Calculated properties

At the DD-PBE0 on HSE06 geometries level, substitutional S on the O site (S<sub>O</sub>) in rutile O<sub>2</sub>Sn (P4<sub>2</sub>/mnm, No. 136) (charge +1, spin 1/2, about C2v symmetry, nucleus: Sn with 6 O at 2.03 to 2.07 Å, 4.84 Å from the atom with the most spin) (remark: this charge is never the stable one) shows a Voronoi spin population of the atom of 0.000 electrons.
At the HSE06 hybrid DFT level, Os on Hf's site in monoclinic HfO2 (P21/c) (charge +2, spin 1, about C1 symmetry, nucleus: Os with 7 O at 1.88 to 2.09 Å, part of the defect and with the most spin) shows a Voronoi spin population of the atom of 1.352 electrons, a N<sub>s</sub>↑ − N<sub>s</sub>↓ in the atom's PAW sphere of 0.070 electrons, a N<sub>p</sub>↑ − N<sub>p</sub>↓ in the atom's PAW sphere of 0.014 electrons, a d-projected spin magnetization within the atom's PAW sphere of 1.350 electrons and a f component of the site's PAW-sphere spin magnetisation of -0.012 electrons.